Calculated properties

## α-cristobalite SiO2(101) surface with 4.9 single silanol groups/nm², reaction Sn-O-H* + Zr(NMe2)4 → Sn-O-Zr(NMe2)3* + HNMe2 (next cycle's ligand exchange; following O-H* + SnCl4 → O-SnCl3* + HCl and then O-SnCl3* + H2O → O-SnCl2(OH)* + HCl and then O-SnCl2(OH)* + H2O → O-SnCl(OH)2* + HCl and then O-SnCl(OH)2* + H2O → O-Sn(OH)3* + HCl; the grafted Sn is bonded to one O and one OH of the surface), computational cell spanning 1.63 nm^2
r2SCAN+rVV10 results
remark: the starting surface has a lower form
length of the newly formed Zr–O bond in the product: 2.03 Å